Relaxed structures from a DFT study of interstitial Pt in HfZrO4 (P-1)

They can include metastable forms and reference structures, such as a clean host or a free molecule. Learned potentials proposed many of the starting structures, and made any amorphous part.

A periodic cell (Hf12O48PtZr12, charge +4), relaxed in HSE06 with forces of up to 0.13 eV/Å left:
73
Lattice="-6.0065 5.1987 -5.2178 -6.0416 -5.2094 -5.2139 -3.3502 0.0228 10.493" pbc="T T T"
O -8.496 -0.844 -6.931
Zr -10.128 0.179 -6.674
Hf -7.32 2.839 -6.318
O -9.047 1.771 -5.982
O -10.974 -1.254 -5.291
O -6.27 -3.935 -5.146
O -11.31 1.297 -5.093
O -6.219 1.31 -5.12
O -8.121 -1.734 -4.366
O -8.026 3.493 -4.379
Hf -9.7 2.387 -4.048
Zr -12.155 -0.137 -3.708
Zr -6.803 -0.077 -3.703
O -8.562 0.859 -3.353
O -5.257 -1.274 -2.661
O -5.342 3.958 -2.694
O -6.312 -3.541 -2.593
Pt -8.14 -2.577 -2.581
O -9.97 -1.613 -2.574
O -10.9 1.293 -2.475
O -5.797 1.414 -2.537
O -12.587 -0.841 -1.834
O -2.466 -0.828 -1.8
O -7.681 4.393 -1.815
O -7.564 -0.88 -1.717
Zr -4.191 0.234 -1.574
Zr -14.465 0.216 -1.475
Zr -9.389 0.272 -1.426
Hf -6.543 2.865 -1.121
O -8.157 -3.422 -0.798
Hf -6.194 -2.306 -0.816
O -8.217 1.76 -0.79
O -3.07 1.794 -0.838
O -10.008 -1.221 -0.018
O -4.754 -1.188 0.02
O -5.482 1.241 0.029
O -10.522 1.295 0.173
O -7.194 3.48 0.814
O -12.319 -1.674 0.873
O -7.167 -1.741 0.887
Hf -4.044 2.359 0.865
Hf -8.923 2.413 1.149
Hf -8.975 -2.725 1.154
Zr -0.847 -0.219 1.477
Zr -11.168 -0.151 1.584
Zr -6.047 -0.182 1.623
O -7.781 -4.313 1.766
O -7.771 0.881 1.848
O -2.673 0.934 1.766
O -13.049 0.905 1.945
O -4.439 -1.361 2.587
O -9.611 -1.307 2.564
O -9.519 3.891 2.551
O -4.979 1.326 2.709
O -10.018 -3.827 2.764
O -10.074 1.383 2.774
O -6.763 -0.85 3.491
Zr -3.433 0.13 3.753
Zr -8.464 0.266 3.752
Hf -10.653 -2.41 4.175
Hf -5.596 -2.393 4.189
Hf -5.534 2.788 4.217
O -7.31 -3.46 4.455
O -7.274 1.794 4.463
O -4.017 -1.257 5.169
O -9.162 -1.225 5.188
O -9.071 3.98 5.151
O -4.425 1.301 5.354
O -6.312 -1.719 6.079
Hf -8.052 -2.713 6.325
Hf -7.991 2.469 6.353
Zr -5.122 -0.191 6.79
O -6.824 0.926 7.051

A periodic cell (Hf12O48PtZr12, charge +3, net moment 1 μB), relaxed in HSE06:
73
Lattice="-6.0065 5.1987 -5.2178 -6.0416 -5.2094 -5.2139 -3.3502 0.0228 10.493" pbc="T T T"
O -8.555 -0.862 -7.042
Zr -10.275 0.221 -6.71
Hf -7.447 -2.42 -6.296
Hf -7.395 2.821 -6.274
O -9.108 1.75 -6.02
O -10.932 -1.279 -5.322
O -6.297 1.276 -5.157
O -6.28 -3.951 -5.086
O -11.395 1.267 -5.073
O -8.149 -1.759 -4.408
O -8.113 3.481 -4.404
Hf -4.79 -2.851 -4.111
Hf -9.859 -2.821 -4.115
Hf -9.828 2.383 -4.112
Hf -4.797 2.487 -4.122
Zr -12.053 -0.232 -3.685
Zr -6.958 -0.234 -3.714
O -8.633 0.876 -3.408
O -10.467 -1.364 -2.702
O -5.324 -1.333 -2.747
O -5.358 3.874 -2.706
O -5.854 -3.846 -2.475
O -10.928 1.324 -2.475
O -5.75 1.346 -2.523
O -7.623 -0.875 -1.799
O -2.48 -0.84 -1.835
O -7.653 4.322 -1.773
O -12.735 -0.874 -1.73
Zr -9.332 0.195 -1.508
Zr -4.262 0.17 -1.495
Zr -14.404 0.234 -1.398
Hf -11.53 -2.36 -1.066
Hf -6.461 -2.389 -1.062
Hf -6.457 2.815 -1.07
O -8.171 -3.451 -0.769
O -8.173 1.717 -0.777
O -3.103 1.707 -0.834
O -10.041 -1.259 -0.091
O -4.887 -1.254 -0.095
O -10.507 1.272 0.115
O -5.392 1.253 0.132
O -12.401 -1.769 0.823
O -7.178 3.448 0.838
O -7.177 -1.707 0.87
Hf -8.874 -2.79 1.119
Hf -8.891 2.377 1.093
Zr -11.274 -0.223 1.496
Zr -6.016 -0.171 1.532
Zr -0.947 -0.196 1.545
O -12.943 0.884 1.828
O -2.656 0.874 1.835
O -7.766 -4.348 1.865
O -7.799 0.84 1.872
O -9.671 -1.338 2.483
O -4.529 -1.347 2.56
O -9.441 3.821 2.621
O -10.195 1.4 2.691
O -10 -3.849 2.833
O -4.955 1.332 2.784
O -6.876 -0.877 3.554
Zr -8.832 0.196 3.583
Zr -3.321 0.233 3.751
Hf -5.482 -2.489 4.158
O -7.298 1.688 4.415
O -7.27 -3.419 4.493
O -9.256 -1.277 5.115
O -3.982 -1.277 5.194
O -9.129 3.949 5.197
Pt -6.815 0.01 5.265
O -4.373 1.299 5.415
O -6.331 -1.667 6.115
Zr -4.797 -0.173 6.947
O -6.753 0.898 6.977

A periodic cell (Hf12O48PtZr12, charge +2), relaxed in HSE06:
73
Lattice="-6.0065 5.1987 -5.2178 -6.0416 -5.2094 -5.2139 -3.3502 0.0228 10.493" pbc="T T T"
O -8.554 -0.866 -7.038
Zr -10.274 0.218 -6.714
Hf -7.441 -2.417 -6.296
Hf -7.384 2.812 -6.27
O -9.108 1.75 -6.02
O -10.931 -1.278 -5.32
O -6.306 1.267 -5.151
O -6.279 -3.953 -5.082
O -11.396 1.266 -5.075
O -8.151 -1.76 -4.402
O -8.103 3.465 -4.387
Hf -9.861 -2.825 -4.111
Hf -9.831 2.385 -4.108
Hf -4.768 2.45 -4.132
Zr -12.053 -0.23 -3.682
Zr -6.956 -0.235 -3.716
O -8.646 0.863 -3.415
O -10.476 -1.366 -2.7
O -5.326 -1.334 -2.746
O -5.348 3.864 -2.71
O -5.845 -3.845 -2.477
O -10.937 1.334 -2.471
O -5.771 1.341 -2.522
O -7.628 -0.872 -1.797
O -2.469 -0.836 -1.795
O -7.64 4.334 -1.767
O -12.743 -0.873 -1.738
Zr -9.346 0.203 -1.507
Zr -4.253 0.182 -1.506
Zr -14.42 0.229 -1.401
Hf -6.459 -2.385 -1.067
Hf -6.454 2.813 -1.073
O -8.169 -3.451 -0.775
O -8.182 1.732 -0.794
O -3.101 1.714 -0.818
O -10.042 -1.257 -0.095
O -4.885 -1.258 -0.096
O -10.506 1.274 0.117
O -5.394 1.257 0.133
O -12.393 -1.749 0.824
O -7.179 3.45 0.837
O -7.18 -1.712 0.854
Hf -8.88 -2.793 1.119
Hf -8.902 2.386 1.089
Zr -11.258 -0.218 1.499
Zr -6.025 -0.183 1.543
Zr -0.933 -0.204 1.544
O -7.809 0.839 1.834
O -12.936 0.882 1.836
O -2.651 0.87 1.832
O -7.765 -4.343 1.862
O -9.665 -1.338 2.482
O -4.508 -1.342 2.558
O -9.458 3.825 2.611
O -10.178 1.396 2.7
O -10.006 -3.849 2.833
O -4.953 1.332 2.783
O -6.873 -0.903 3.493
Zr -8.781 0.195 3.585
Zr -3.323 0.234 3.753
Hf -5.511 -2.451 4.169
Hf -5.515 2.839 4.157
O -7.334 1.734 4.409
O -7.277 -3.439 4.492
O -9.262 -1.284 5.113
O -3.973 -1.268 5.187
O -9.129 3.947 5.195
Pt -6.815 0.008 5.266
O -4.368 1.307 5.417
O -6.293 -1.716 6.124
Hf -8.114 -2.818 6.373
Zr -4.848 -0.171 6.945
O -6.758 0.922 7.037

A periodic cell (Hf12O48PtZr12, charge +1, net moment 1 μB), relaxed in HSE06 with forces of up to 0.12 eV/Å left:
73
Lattice="-6.0065 5.1987 -5.2178 -6.0416 -5.2094 -5.2139 -3.3502 0.0228 10.493" pbc="T T T"
O -8.566 -0.886 -7.04
Zr -10.274 0.212 -6.71
Hf -7.436 -2.417 -6.291
Hf -7.37 2.812 -6.279
O -9.097 1.74 -6.022
O -10.932 -1.279 -5.317
O -6.3 1.266 -5.151
O -6.276 -3.956 -5.076
O -11.397 1.27 -5.078
O -8.151 -1.744 -4.397
O -8.101 3.465 -4.391
Hf -9.857 -2.83 -4.091
Hf -9.831 2.387 -4.112
Zr -12.055 -0.225 -3.685
Zr -6.948 -0.229 -3.724
O -8.65 0.866 -3.418
O -10.484 -1.356 -2.699
O -5.324 -1.331 -2.746
O -5.348 3.851 -2.711
O -5.84 -3.854 -2.479
O -10.941 1.345 -2.471
O -5.805 1.332 -2.517
O -12.757 -0.872 -1.757
O -7.643 -0.874 -1.818
O -2.484 -0.842 -1.782
O -7.638 4.333 -1.771
Zr -9.357 0.211 -1.507
Zr -4.248 0.226 -1.498
Zr -14.432 0.228 -1.402
Hf -6.461 -2.375 -1.087
Hf -6.457 2.814 -1.071
O -8.164 -3.464 -0.779
O -8.185 1.736 -0.796
O -3.067 1.696 -0.735
O -10.045 -1.256 -0.106
O -4.887 -1.261 -0.093
O -10.502 1.266 0.115
O -5.391 1.265 0.131
O -12.398 -1.72 0.8
O -7.214 -1.68 0.766
O -7.196 3.469 0.829
Hf -8.879 -2.782 1.114
Hf -8.927 2.403 1.085
Zr -11.248 -0.217 1.496
Zr -6.029 -0.218 1.54
Zr -0.922 -0.212 1.54
O -7.788 0.874 1.823
O -2.635 0.875 1.849
O -7.752 -4.318 1.865
O -12.938 0.855 1.85
O -9.671 -1.327 2.473
O -4.479 -1.332 2.552
O -9.483 3.846 2.599
O -10.154 1.389 2.704
O -9.997 -3.843 2.837
O -4.952 1.329 2.784
O -6.922 -1.043 3.311
Zr -8.713 0.191 3.567
Zr -3.329 0.234 3.757
Hf -5.54 -2.424 4.167
Hf -5.533 2.834 4.158
O -7.333 1.737 4.414
O -7.277 -3.463 4.512
O -9.257 -1.289 5.106
O -3.977 -1.256 5.176
O -9.129 3.948 5.188
Pt -6.845 -0.067 5.31
O -4.37 1.328 5.42
O -6.24 -1.818 6.178
Hf -8.093 -2.823 6.381
Hf -8.091 2.44 6.365
Zr -4.911 -0.139 6.948
O -6.72 1.072 7.22

A periodic cell (Hf12O48PtZr12), relaxed in HSE06:
73
Lattice="-6.0065 5.1987 -5.2178 -6.0416 -5.2094 -5.2139 -3.3502 0.0228 10.493" pbc="T T T"
O -8.528 -0.86 -7.045
Zr -10.264 0.187 -6.731
Hf -7.394 -2.398 -6.331
Hf -7.322 2.87 -6.209
O -9.06 1.714 -5.988
O -10.915 -1.262 -5.308
O -6.327 -3.952 -5.127
O -11.389 1.264 -5.092
O -6.241 1.257 -5.094
O -8.094 -1.746 -4.398
O -8.074 3.44 -4.339
Hf -4.843 -2.821 -4.185
Hf -9.821 -2.815 -4.109
Hf -9.827 2.373 -4.114
Zr -12.043 -0.218 -3.666
Zr -6.927 -0.218 -3.688
O -8.639 0.861 -3.4
O -10.464 -1.354 -2.708
O -5.354 -1.353 -2.725
O -5.334 3.808 -2.677
O -5.851 -3.858 -2.484
O -5.811 1.322 -2.482
O -10.944 1.365 -2.488
O -7.64 -0.885 -1.783
O -7.624 4.334 -1.769
O -12.721 -0.857 -1.717
O -2.385 -0.67 -1.599
Zr -9.355 0.189 -1.513
Zr -4.213 0.227 -1.487
Zr -14.461 0.214 -1.446
Hf -6.462 -2.389 -1.07
Hf -6.445 2.805 -1.062
O -8.179 -3.486 -0.779
O -8.158 1.735 -0.788
O -3.104 1.817 -0.809
O -10.027 -1.35 -0.107
O -4.888 -1.275 -0.103
O -10.405 1.131 0.059
O -5.362 1.27 0.139
O -7.214 -1.715 0.81
O -7.187 3.485 0.833
O -12.306 -1.849 0.863
Hf -8.918 -2.831 1.111
Hf -8.921 2.422 1.09
Zr -11.175 -0.334 1.488
Zr -6.038 -0.212 1.528
Zr -0.881 -0.228 1.557
O -13.09 0.619 1.721
O -7.76 0.898 1.849
O -2.612 0.867 1.808
O -7.717 -4.301 1.868
Pt -11.646 2.373 1.87
O -9.591 -1.34 2.502
O -4.468 -1.335 2.507
O -9.367 3.938 2.606
O -4.92 1.337 2.749
O -10.035 -3.827 2.766
O -10.1 1.36 2.786
O -6.788 -0.892 3.402
Zr -8.474 0.223 3.724
Zr -3.332 0.218 3.722
Hf -5.576 -2.363 4.127
Hf -5.559 2.775 4.153
O -7.29 -3.431 4.483
O -7.291 1.701 4.469
O -9.187 -1.265 5.123
O -4.013 -1.285 5.107
O -9.081 3.957 5.232
O -4.436 1.229 5.37
O -6.538 -1.475 5.955
Hf -8.028 2.36 6.391
Zr -5.065 -0.192 6.872
O -6.819 0.894 7.136

A periodic cell (Hf12O48PtZr12, charge -1, net moment 1 μB), relaxed in HSE06:
73
Lattice="-6.0065 5.1987 -5.2178 -6.0416 -5.2094 -5.2139 -3.3502 0.0228 10.493" pbc="T T T"
O -8.53 -0.845 -7.034
Zr -10.273 0.203 -6.75
Hf -7.399 -2.402 -6.349
Hf -7.317 2.819 -6.275
O -9.039 1.67 -5.943
O -10.913 -1.25 -5.312
O -6.35 -3.956 -5.138
O -11.392 1.272 -5.094
O -6.22 1.259 -5.065
O -8.096 -1.743 -4.389
O -8.066 3.435 -4.362
Hf -4.879 -2.765 -4.209
Hf -9.816 -2.813 -4.1
Hf -9.819 2.376 -4.108
Zr -12.04 -0.214 -3.661
Zr -6.939 -0.195 -3.687
O -8.642 0.876 -3.373
O -10.461 -1.348 -2.703
O -5.376 -1.318 -2.733
O -5.345 3.809 -2.677
O -5.864 -3.836 -2.493
O -5.82 1.334 -2.468
O -10.95 1.363 -2.474
O -7.651 -0.875 -1.775
O -7.62 4.337 -1.769
O -12.726 -0.856 -1.716
O -2.408 -0.697 -1.614
Zr -9.358 0.205 -1.49
Zr -4.215 0.239 -1.491
Zr -14.477 0.213 -1.446
Hf -6.476 -2.385 -1.075
Hf -6.451 2.809 -1.051
O -8.186 -3.486 -0.787
O -8.155 1.736 -0.773
O -3.1 1.821 -0.801
O -10.016 -1.33 -0.1
O -4.881 -1.282 -0.112
O -10.395 1.159 0.093
O -5.344 1.276 0.134
O -7.216 -1.729 0.793
O -7.181 3.482 0.848
O -12.286 -1.836 0.869
Hf -8.931 -2.839 1.117
Hf -8.922 2.4 1.143
Zr -11.161 -0.293 1.53
Zr -6.016 -0.229 1.509
Zr -0.885 -0.241 1.534
O -13.16 0.553 1.675
O -7.678 0.893 1.825
O -2.612 0.86 1.804
O -7.721 -4.308 1.861
Pt -11.861 2.272 1.89
O -9.584 -1.359 2.51
O -4.427 -1.337 2.52
O -9.393 3.935 2.593
O -10.041 -3.837 2.767
O -9.861 1.337 2.834
O -4.905 1.34 2.755
O -6.764 -0.943 3.317
Zr -3.338 0.208 3.73
Zr -8.404 0.204 3.751
Hf -5.583 -2.357 4.169
Hf -5.542 2.788 4.168
O -7.317 -3.418 4.47
O -7.251 1.698 4.49
O -9.223 -1.259 5.114
O -4.004 -1.304 5.136
O -9.082 3.948 5.207
O -4.433 1.223 5.369
O -6.589 -1.316 5.813
Hf -8.017 2.377 6.393
Zr -5.109 -0.252 6.861
O -6.819 0.928 7.164

A periodic cell (Hf12O48PtZr12, charge -2), relaxed in HSE06:
73
Lattice="-6.0065 5.1987 -5.2178 -6.0416 -5.2094 -5.2139 -3.3502 0.0228 10.493" pbc="T T T"
O -8.551 -0.864 -7.049
Zr -10.283 0.205 -6.77
Hf -7.409 -2.418 -6.371
Hf -7.307 2.812 -6.313
O -9.038 1.663 -5.965
O -10.932 -1.246 -5.324
O -6.345 -3.945 -5.147
O -11.399 1.28 -5.104
O -6.214 1.268 -5.044
O -8.133 -1.725 -4.406
O -8.072 3.447 -4.392
Hf -9.831 -2.812 -4.109
Hf -9.825 2.387 -4.118
Zr -12.052 -0.204 -3.668
Zr -6.954 -0.19 -3.713
O -8.644 0.9 -3.383
O -5.378 -1.294 -2.759
O -10.474 -1.341 -2.719
O -5.364 3.809 -2.686
O -5.864 -3.825 -2.513
O -5.843 1.34 -2.464
O -10.953 1.376 -2.475
O -7.672 -0.886 -1.821
O -7.633 4.335 -1.792
O -12.737 -0.845 -1.731
O -2.437 -0.705 -1.637
Zr -14.508 0.218 -1.466
Zr -9.369 0.214 -1.507
Zr -4.232 0.251 -1.501
Hf -6.495 -2.384 -1.108
Hf -6.474 2.815 -1.053
O -8.187 -3.508 -0.808
O -8.152 1.721 -0.763
O -3.107 1.812 -0.793
O -10.022 -1.343 -0.124
O -4.898 -1.288 -0.139
O -10.369 1.124 0.088
O -5.351 1.281 0.118
O -7.262 -1.709 0.709
O -12.289 -1.831 0.849
O -7.202 3.492 0.845
Hf -8.956 -2.856 1.095
Hf -8.948 2.38 1.173
Zr -11.159 -0.305 1.526
Zr -6.027 -0.254 1.467
Zr -0.887 -0.23 1.514
O -13.18 0.521 1.671
O -7.649 0.901 1.842
O -2.611 0.874 1.789
O -7.723 -4.29 1.855
Pt -11.85 2.22 1.881
O -9.601 -1.388 2.49
O -4.412 -1.313 2.49
O -9.4 3.926 2.593
O -10.059 -3.857 2.75
O -4.917 1.342 2.738
O -9.818 1.286 2.884
O -6.805 -1.081 3.157
Zr -3.359 0.2 3.711
Zr -8.304 0.145 3.797
Hf -5.548 2.795 4.149
Hf -5.623 -2.343 4.242
O -7.326 -3.43 4.477
O -7.256 1.725 4.478
O -9.283 -1.268 5.095
O -3.997 -1.301 5.119
O -9.089 3.956 5.192
O -4.446 1.22 5.342
O -6.761 -1.005 5.545
Hf -8.188 -2.693 6.262
Hf -8.03 2.389 6.391
Zr -5.211 -0.316 6.809
O -6.829 0.976 7.19

A periodic cell (Hf12O48PtZr12, charge +4), relaxed in DD-RSH-CAM with forces of up to 0.21 eV/Å left:
73
Lattice="-6.0065 5.1987 -5.2178 -6.0416 -5.2094 -5.2139 -3.3502 0.0228 10.493" pbc="T T T"
O -8.51 -0.869 -6.953
Zr -10.116 0.171 -6.664
Hf -7.304 -2.435 -6.316
Hf -7.32 2.837 -6.32
O -9.024 1.74 -5.953
O -10.978 -1.26 -5.288
O -6.258 -3.935 -5.14
O -11.306 1.302 -5.095
O -6.204 1.311 -5.114
O -8.113 -1.728 -4.367
O -8.038 3.51 -4.401
Hf -9.698 2.387 -4.048
Zr -12.166 -0.129 -3.718
Zr -6.8 -0.071 -3.703
O -8.544 0.879 -3.333
O -5.264 -1.262 -2.668
O -5.353 3.969 -2.696
O -6.318 -3.531 -2.594
Pt -8.139 -2.578 -2.584
O -9.963 -1.625 -2.571
O -10.89 1.282 -2.472
O -5.785 1.413 -2.533
O -12.597 -0.861 -1.864
O -2.484 -0.852 -1.823
O -7.698 4.373 -1.836
O -7.567 -0.889 -1.733
Zr -4.19 0.235 -1.577
Zr -14.467 0.215 -1.473
Zr -9.382 0.274 -1.431
Hf -6.544 2.865 -1.121
O -8.166 -3.427 -0.798
Hf -6.199 -2.306 -0.82
O -8.205 1.743 -0.768
O -3.055 1.772 -0.813
O -10.02 -1.221 -0.025
O -4.765 -1.193 0.013
O -5.471 1.245 0.036
O -10.511 1.296 0.178
O -12.334 -1.647 0.847
O -7.218 3.511 0.785
O -7.181 -1.719 0.862
Hf -4.037 2.359 0.868
Hf -8.975 -2.722 1.152
Hf -8.922 2.415 1.151
Zr -0.855 -0.22 1.48
Zr -11.168 -0.151 1.584
Zr -6.046 -0.181 1.626
O -7.767 -4.287 1.789
O -2.67 0.942 1.783
O -7.752 0.904 1.872
O -13.039 0.927 1.975
O -9.531 3.896 2.544
O -4.451 -1.361 2.582
O -9.624 -1.306 2.554
O -4.973 1.316 2.717
O -10.004 -3.827 2.774
O -10.063 1.379 2.78
O -6.785 -0.874 3.464
Zr -3.437 0.123 3.751
Zr -8.462 0.27 3.752
Hf -5.597 -2.392 4.185
Hf -5.535 2.786 4.215
O -7.294 -3.486 4.481
O -7.259 1.773 4.489
O -9.082 3.978 5.147
O -4.032 -1.257 5.163
O -9.169 -1.227 5.18
O -4.418 1.303 5.362
O -6.328 -1.697 6.053
Hf -8.053 -2.709 6.328
Hf -7.989 2.468 6.357
Zr -5.125 -0.194 6.791
O -6.802 0.95 7.078

A periodic cell (Hf12O48PtZr12, charge +3, net moment 1 μB), relaxed in DD-RSH-CAM with forces of up to 0.22 eV/Å left:
73
Lattice="-6.0065 5.1987 -5.2178 -6.0416 -5.2094 -5.2139 -3.3502 0.0228 10.493" pbc="T T T"
O -8.574 -0.888 -7.066
Zr -10.272 0.218 -6.709
Hf -7.448 -2.42 -6.299
Hf -7.399 2.822 -6.273
O -9.093 1.725 -5.996
O -10.945 -1.281 -5.329
O -6.285 1.279 -5.154
O -6.269 -3.951 -5.076
O -11.382 1.27 -5.066
O -8.162 -1.736 -4.434
O -8.129 3.505 -4.426
Hf -4.783 -2.857 -4.107
Hf -9.855 -2.82 -4.114
Hf -9.826 2.383 -4.107
Hf -4.796 2.494 -4.119
Zr -12.055 -0.229 -3.686
Zr -6.96 -0.235 -3.715
O -8.612 0.897 -3.385
O -5.337 -1.331 -2.754
O -10.483 -1.362 -2.711
O -5.376 3.88 -2.715
O -5.838 -3.848 -2.467
O -10.91 1.318 -2.466
O -5.733 1.343 -2.514
O -2.492 -0.854 -1.852
O -12.754 -0.889 -1.757
O -7.641 -0.899 -1.823
O -7.673 4.301 -1.796
Zr -9.326 0.194 -1.508
Zr -4.259 0.17 -1.496
Zr -14.402 0.235 -1.4
Hf -11.538 -2.353 -1.07
Hf -6.466 -2.391 -1.063
Hf -6.459 2.815 -1.074
O -8.157 1.693 -0.755
O -3.088 1.684 -0.814
O -8.158 -3.475 -0.743
O -10.052 -1.26 -0.101
O -4.898 -1.255 -0.109
O -10.495 1.276 0.123
O -5.381 1.254 0.146
O -12.415 -1.744 0.802
O -7.193 3.473 0.814
O -7.191 -1.685 0.851
Hf -8.873 -2.79 1.122
Hf -8.886 2.376 1.092
Zr -11.275 -0.224 1.498
Zr -6.02 -0.171 1.533
Zr -0.953 -0.195 1.545
O -7.747 -4.322 1.889
O -12.924 0.9 1.855
O -7.787 0.853 1.889
O -2.639 0.898 1.86
O -9.676 -1.33 2.48
O -4.547 -1.345 2.551
O -9.453 3.824 2.613
O -10.183 1.396 2.698
O -9.995 -3.857 2.835
O -4.942 1.33 2.79
O -6.875 -0.88 3.553
Zr -8.826 0.195 3.58
Zr -3.319 0.234 3.752
Hf -5.483 -2.495 4.156
O -7.292 1.683 4.426
O -7.256 -3.444 4.514
O -9.265 -1.275 5.109
O -3.994 -1.28 5.191
O -9.14 3.945 5.189
Pt -6.815 0.011 5.265
O -4.364 1.297 5.421
O -6.337 -1.662 6.104
Zr -4.803 -0.173 6.95
O -6.755 0.901 6.977

A periodic cell (Hf12O48PtZr12, charge +2), relaxed in DD-RSH-CAM with forces of up to 0.15 eV/Å left:
73
Lattice="-6.0065 5.1987 -5.2178 -6.0416 -5.2094 -5.2139 -3.3502 0.0228 10.493" pbc="T T T"
O -8.571 -0.892 -7.062
Zr -10.268 0.215 -6.712
Hf -7.441 -2.416 -6.295
Hf -7.387 2.811 -6.272
O -9.092 1.725 -5.998
O -10.944 -1.28 -5.329
O -6.265 -3.952 -5.072
O -11.383 1.268 -5.066
O -6.296 1.27 -5.145
O -8.167 -1.737 -4.425
O -8.118 3.49 -4.412
Hf -9.858 -2.825 -4.11
Hf -9.826 2.383 -4.108
Hf -4.766 2.453 -4.136
Zr -12.059 -0.228 -3.683
Zr -6.958 -0.237 -3.719
O -8.626 0.885 -3.39
O -5.34 -1.332 -2.753
O -10.492 -1.361 -2.709
O -5.365 3.866 -2.72
O -5.829 -3.849 -2.468
O -10.92 1.331 -2.461
O -5.753 1.341 -2.513
O -12.758 -0.887 -1.763
O -7.645 -0.896 -1.822
O -2.484 -0.855 -1.819
O -7.66 4.312 -1.792
Zr -9.34 0.203 -1.506
Zr -4.25 0.18 -1.506
Zr -14.417 0.228 -1.403
Hf -6.463 -2.385 -1.067
Hf -6.459 2.815 -1.073
O -8.154 -3.474 -0.751
O -8.166 1.707 -0.769
O -3.085 1.691 -0.8
O -10.056 -1.258 -0.105
O -4.897 -1.261 -0.106
O -10.494 1.277 0.123
O -5.382 1.259 0.143
O -12.405 -1.725 0.804
O -7.196 -1.689 0.835
O -7.195 3.475 0.815
Hf -8.88 -2.794 1.117
Hf -8.899 2.387 1.091
Zr -11.261 -0.217 1.501
Zr -6.029 -0.181 1.543
Zr -0.939 -0.204 1.543
O -7.748 -4.317 1.886
O -12.92 0.897 1.861
O -7.794 0.857 1.858
O -2.634 0.894 1.857
O -9.67 -1.33 2.478
O -4.526 -1.342 2.549
O -9.473 3.832 2.603
O -10.164 1.39 2.708
O -10.001 -3.856 2.838
O -4.939 1.331 2.79
O -6.873 -0.906 3.496
Zr -8.774 0.197 3.587
Zr -3.321 0.236 3.756
Hf -5.513 -2.454 4.173
Hf -5.523 2.841 4.153
O -7.331 1.733 4.422
O -7.265 -3.463 4.512
O -9.269 -1.282 5.105
O -3.983 -1.27 5.181
O -9.141 3.944 5.188
Pt -6.815 0.009 5.265
O -4.361 1.305 5.425
O -6.297 -1.714 6.11
Hf -8.105 -2.82 6.377
Zr -4.855 -0.172 6.943
O -6.758 0.925 7.034

A periodic cell (Hf12O48PtZr12, charge +1, net moment 1 μB), relaxed in DD-RSH-CAM with forces of up to 0.12 eV/Å left:
73
Lattice="-6.0065 5.1987 -5.2178 -6.0416 -5.2094 -5.2139 -3.3502 0.0228 10.493" pbc="T T T"
O -8.584 -0.915 -7.064
Zr -10.265 0.209 -6.711
Hf -7.438 -2.415 -6.292
Hf -7.37 2.809 -6.281
O -9.081 1.715 -5.998
O -10.947 -1.281 -5.326
O -6.261 -3.957 -5.065
O -11.381 1.27 -5.068
O -6.293 1.27 -5.142
O -8.171 -1.72 -4.424
O -8.116 3.491 -4.418
Hf -9.853 -2.831 -4.089
Hf -9.822 2.387 -4.111
Zr -12.063 -0.224 -3.684
Zr -6.949 -0.232 -3.727
O -8.628 0.89 -3.393
O -5.34 -1.334 -2.755
O -10.499 -1.351 -2.708
O -5.364 3.854 -2.719
O -5.824 -3.859 -2.47
O -10.924 1.343 -2.461
O -5.786 1.332 -2.508
O -12.772 -0.888 -1.783
O -7.661 -0.901 -1.845
O -2.498 -0.862 -1.805
O -7.66 4.307 -1.795
Zr -9.348 0.211 -1.508
Zr -4.242 0.223 -1.5
Zr -14.432 0.224 -1.408
Hf -6.465 -2.375 -1.089
Hf -6.465 2.813 -1.073
O -8.146 -3.489 -0.751
O -8.171 1.709 -0.768
O -3.05 1.669 -0.713
O -10.059 -1.256 -0.116
O -4.9 -1.267 -0.102
O -10.492 1.27 0.12
O -5.377 1.269 0.14
O -7.23 -1.657 0.747
O -12.41 -1.693 0.781
O -7.211 3.493 0.805
Hf -8.877 -2.786 1.115
Hf -8.924 2.402 1.09
Zr -11.247 -0.214 1.502
Zr -6.033 -0.218 1.541
Zr -0.931 -0.213 1.541
O -7.773 0.889 1.847
O -7.732 -4.291 1.888
O -12.92 0.873 1.875
O -2.617 0.901 1.877
O -9.673 -1.321 2.467
O -4.496 -1.335 2.543
O -9.495 3.85 2.592
O -10.142 1.383 2.712
O -9.994 -3.852 2.843
O -4.936 1.33 2.793
O -6.919 -1.045 3.313
Zr -8.711 0.191 3.568
Zr -3.327 0.234 3.761
Hf -5.545 -2.428 4.167
Hf -5.542 2.839 4.151
O -7.337 1.752 4.423
O -7.266 -3.491 4.529
O -9.267 -1.289 5.096
O -3.987 -1.263 5.17
O -9.141 3.946 5.184
Pt -6.842 -0.04 5.303
O -4.363 1.325 5.431
O -6.255 -1.807 6.154
Hf -8.084 -2.827 6.386
Hf -8.088 2.444 6.364
Zr -4.912 -0.143 6.952
O -6.715 1.078 7.222
